Simulation summary

compound	space group	case	theory	remark	result
NiSiP₂	P4̄m2	neutral V_P, cell size N_atoms = 32	SOGGA	-	density of states N(E) averaged over approximately EF ± 0.4 eV 0.440 states/eV per atom
Sc₈InS₄	I4/m	-	MVS	-	density of states N(E) averaged over approximately EF ± 0.4 eV 0.542 states/eV per atom
HfCrRuAl	F4̄3m	neutral V_Al, cell size N_atoms = 32	PBEsol+DMFT	-	largest long-lived d-shell local moment in the paramagnetic state 3.282 Bohr magnetons; maximum short-time (τ = 0) d-shell moment 3.545 Bohr magnetons
Ca₂Pt₃InAl₄	P4̄m2	neutral V_Pt (5-fold site), cell size N_atoms = 30	r²SCAN+SOC	-	density of states N(E) averaged over approximately EF ± 0.4 eV 0.452 states/eV per atom
Sc₇TaAg₄Zn₄	C2/m	dopants far apart	r²SCAN+SOC	doubtful: it includes the strain energy of another functional's geometry	defect pairing energy (negative when pairing is favourable) -0.005 eV
ordered InTe₀.₂₅Se₀.₃₇₅S₀.₃₇₅	Cm	2D slab, 2-layer stack	r²SCAN+D3(BJ)-ATM	doubtful	E_vac − E_CBM 4.21 eV
IrGe4	P3121	-	TM	-	density of states N(E) averaged over approximately EF ± 0.4 eV 0.237 states/eV per atom
Zr₃GeO₈	I4̄2m	Pt_Zr (4-fold site), 1 in every 12 substituted	PET-MAD-S 1.6 (machine-learned potential)	-	ΔE_sub 10.86 eV
(001)-oriented Rh₂Pd₁₃ surface	P1̄	film thickness 7.6 Å	GGA-PBEsol	-	vacuum work function 4.90 eV
KSb4F13	I-4	neutral Sb vacancy, 36-atom cell, from the pure elements	HSE06	-	ΔEf 3.81 eV
ordered LiSn₀.₅Ge₀.₅S₂	Cm	-	HSE06	-	calculated maximum gap around the Fermi energy 2.682 eV; calculated occupied-unoccupied gap 2.682 eV
orthorhombic KNbO₃	-	Mo_Nb, 1 in every 6 substituted	HSE06	-	calculated maximum gap around the Fermi energy 2.438 eV; calculated occupied-unoccupied gap 0.000 eV
TiNb2Sn	P42/mmc	Zr substituting for Nb, 1 in 16	HSE06	-	ΔE_sub 0.03 eV
Bi₂Se₃O₁₀	C2/c	-	HSE12	-	calculated maximum gap around the Fermi energy 5.539 eV; calculated occupied-unoccupied gap 5.539 eV
Zn6S5Se	C2	(100) surface, 5.7 Å film	HSE06	-	calculated bandgap 3.34 eV
(100)-oriented Na₂CrO₄ surface	I4̄2m	film thickness 13.8 Å	HSE12s	-	IP 8.07 eV
Ga3Al2N2As3	Cm	Hg substituting for Al (next to 2 N), 1 in 8	GAM	doubtful: it includes the strain energy of another functional's geometry	ΔE_sub 1.06 eV
(101̄0)-oriented IrRh₂CoAl₄ surface	R3̄m	film thickness 6.0 Å	GGA-PBEsol	-	surface energy 2.54 J/m2
Hf₄Ni₇PdSn₄	P4̄3m	-	r²SCAN	-	density of states N(E) averaged over approximately EF ± 0.4 eV 0.501 states/eV per atom; excess enthalpy over a mechanical mixture of Fm3̄m HfPd₂Sn and Fm3̄m HfNi₂Sn 12.43 meV per atom
MgNi₂Ga	P4/mmm	-	MACE-MPA-0 (machine-learned potential)	-	atomic volume 13.2 Å3/atom
TiMo₃S₅Se₃	Cm	N_Se (site 2 of 3), 1 in every 6 substituted	r²SCAN+rVV10	-	length of lattice vector a 25.80 Å; lattice constant b 3.225 Å; c lattice constant 5.626 Å; average nearest-neighbor distance at the 3-coordinate dopant site 1.988 Å; relative change in volume per atom -0.954 %
Ba₄Ag₂Ga	R3̄m	neutral Ag_Ga, supercell size: 28 atoms, reference: pure elements	r²SCAN	-	ΔEf 0.45 eV
TaSn₂Pt₂Se₁₀	P3̄m1	-	rev-vdW-DF2	-	density of states N(E) averaged over approximately EF ± 0.4 eV 0.229 states/eV per atom
Hf2Ti2SnS10	-	As substituting for S (next to 1 Sn and 2 Ti) in a sheet, 1 in 30	WC	doubtful: it includes the strain energy of another functional's geometry	ΔE_sub 2.25 eV